A nanosheet of ZrS3 (zirconium trisulphide) was studied in DFT (PBEsol), where its electron affinity (EA) equals 4.9 eV. A thin (100)-oriented layer of Mo4Nb3W4 (approximately 14 Å thick, indexed in the ordered unit cell, with Co on the outermost W sites) was studied in HSE06 hybrid DFT (remark: doubtful), where its workfunction equals 4.5 eV. Ta substituting for Hf in GaHf2N [R-3m] (substituted fraction x = 1/14) was studied in r2SCAN meta-GGA, where its electronic DOS in a window of about ±0.4 eV centered on the Fermi energy equals 0.337 states/eV per atom. Co substituting for Sc in rock-salt ScSe [Fm-3m] (1 in 16) was studied in r2SCAN meta-GGA, where its electronic DOS in a window of about ±0.4 eV centered on the Fermi energy equals 0.546 states/eV per atom. A (10-11) slab of Ni2Ti2Zn3 [R-3m] (film thickness 10.7 Å) was studied in vdW-DF2, where its electronic DOS in a window of about ±0.2 eV centered on the Fermi energy equals 0.694 states/eV per atom. Within r2SCAN+rVV10, AlCCo2Fe [P2/m] is found to have an electronic DOS in a window of about ±0.4 eV centered on the Fermi energy of 0.556 states/eV per atom, a spin polarization near the Fermi level of -32.58 % and a maximum spin magnetic moment on a single atom of 2.124 μ_B. A neutral Hf vacancy (site 1 of 2) in Hf2WIrO8 [Cmm2] (24-atom cell) was studied in r2SCAN meta-GGA, where its avg. 1NN radial relaxation around the defect (+ outward, − inward) equals 0.174 angstrom and its maximum host-atom displacement equals 0.257 angstrom. Within MACE-MPA-0+D3(BJ) (machine-learned potential), La2S3Se [Imm2] is found to have a Hill shear modulus of 18.30 GPa, an aggregate Young's modulus Y (VRH) of 49.33 GPa, a highest Gamma-point phonon wavenumber of the calculated cell of 334.0 cm^-1, a mixing energy relative to LaSe2 and LaS2 in the Immm structure of -11.13 meV per atom, a VRH Poisson's ratio of 0.348 and a longitudinal acoustic velocity (polycrystalline average) of 4.009 km s⁻¹. CoNiW2 [C2/m] was studied in MACE-MPA-0 (machine-learned potential), where its bulk modulus K equals 275 GPa. Fe2InNiPt4 [Fmmm] was studied in r2SCAN+rVV10 (remark: doubtful: it includes the strain energy of another functional's geometry), where its ΔHf equals -0.3 eV atom⁻¹. Hf3S2Se6Ti [C2/m] was studied in DFT-LDA (remark: doubtful: it includes the strain energy of another functional's geometry), where its ΔHf equals -1.4 eV atom⁻¹. Within HSE06 hybrid DFT, Ti substituting for Ca in CaAl2O4 [P21/m] (1 in 4) is found to have a computed maximum gap around the Fermi energy of 3.361 eV, a computed highest occupied to lowest unoccupied eigenvalue gap of 3.361 eV, a net magnetic moment of the simulation cell (spin only) of 2 μ_B and a maximum spin magnetic moment on a single atom of 1.554 μ_B. A (100) slab of C2N2Nb3Ti [I4/mmm] (film thickness 10.9 Å) was studied in HISS, where its electronic DOS in a window of about ±0.2 eV centered on the Fermi energy equals 0.303 states/eV per atom. InSbSe [Cm] was studied in r2SCAN+rVV10 (remark: doubtful: it includes the strain energy of another functional's geometry), where its ΔHf equals -0.4 eV atom⁻¹. Ga substituting for Hg (site 6 of 7) in Hg7Se3Te4 [Cm] (substituted fraction x = 1/21) was studied in r2SCAN meta-GGA, where its substitution energy E_sub equals -0.3 eV. Within MACE-MPA-0 (machine-learned potential), Al5Ni2RuTi2 [P4/mmm] is found to have a Hill shear modulus of 80.49 GPa, an aggregate Young's modulus Y (VRH) of 204.0 GPa, an elastic modulus C11 of 238.9 GPa, an elastic modulus C12 of 89.18 GPa, an elastic modulus C13 of 115.0 GPa and an elastic modulus C33 of 200.3 GPa. S substituting for C (site 6 of 6) in C6Ge3Si5 [P1] (substituted fraction x = 1/12) was studied in r2SCAN+SOC, where its electronic DOS in a window of about ±0.4 eV centered on the Fermi energy equals 0.133 states/eV per atom. A neutral O interstitial in HfNb2IrO8 [Cmmm] (24-atom cell, from the pure elements) was studied in OFR2 (remark: doubtful: it includes the strain energy of another functional's geometry), where its formation energy E_f equals -0.4 eV. A (110) slab of Pd3V2 [I4/mmm] (film thickness 5.7 Å) was studied in HSE06 hybrid DFT (remark: doubtful: it includes the strain energy of another functional's geometry), where its surface energy equals 2.0 J/m2. Ga2Sr5 [C2/c] was studied in r2SCAN meta-GGA, where its a-axis lattice constant equals 18.43 angstrom, its length of lattice vector b equals 7.529 angstrom, its lattice parameter c equals 8.312 angstrom, its theoretical density equals 3.372 g cm⁻³, its average nearest-neighbor distance equals 3.269 angstrom and its lattice parameter β (conventional cell) equals 99.52 deg. BaCu2Rb9Sb4 [Cm] (close dopant pair) was studied in DFT (PBEsol) (remark: doubtful: the reference from which the result counts may be unsound), where its pair interaction energy E_int (negative values indicate attraction) equals -0.524 eV. Within r2SCAN meta-GGA, C5FTi6 [C2/m] is found to have an a-axis lattice constant of 5.364 angstrom, a length of lattice vector b of 9.259 angstrom and a lattice parameter c of 5.344 angstrom. The (11-20) surface of BaNiCu2 [R3m] (6.3 Å film) was studied in MS0, where its electronic DOS in a window of about ±0.2 eV centered on the Fermi energy equals 0.555 states/eV per atom. Ga substituting for W (next to 6 Se) in NbS2Se6W3 [Imm2] (substituted fraction x = 1/6) was studied in rVV10, where its electronic DOS in a window of about ±0.4 eV centered on the Fermi energy equals 0.517 states/eV per atom.